Calculated properties

crystal & space group & system & method & remark & mean distance from the Sb site to its 4 nearest neighbours [Å] \\
\hline
Be2SbN3 & Cmc21 & keeping the Be2PN3 lattice & r2SCAN & doubtful: two programs disagree under PBEsol & 1.926 \\
ZnSbS3 & C2/m & - & r2SCAN+D3(BJ) & - & 2.464 \\
GaSb4As5 & Cm & - & r2SCAN & - & 2.982 \\
KZrSbO5 & C2/c & - & r2SCAN & - & 1.877 \\
InGa3Sb3As & Cm & - & r2SCAN & - & 2.687 \\
AuSbO4 & C2/c & - & r2SCAN & - & 1.978 \\
In2Al2N3Sb & C2 & - & r2SCAN & - & 2.593 \\
Tl3InP2Sb2 & C2 & - & r2SCAN & - & 2.866 \\
Ga2AlN2Sb & Cm & - & PBEsol & - & 2.793 \\
NaSbSe3 & C2/m & - & HSE06 & - & 2.509 \\
In2Ga5Sb4As3 & Cm & - & r2SCAN & - & 2.682 \\
TlSbF4 & C2 & - & r2SCAN & - & 2.016 \\
AlGa3N3Sb & Cm & - & r2SCAN & - & 2.644 \\
AlGa2SbO7 & Cm & - & r2SCAN & - & 1.854 \\
SbGa3Se4Te2 & Cm & - & HSE06 & - & 2.879 \\
AlSbO4 & I-4 & - & r2SCAN & doubtful: two programs disagree under PBEsol & 1.866 \\
In3GaSb4 & Pm & - & r2SCAN & - & 2.796 \\
In2AlGaSbAs3 & Cm & - & HSE06 & - & 2.711 \\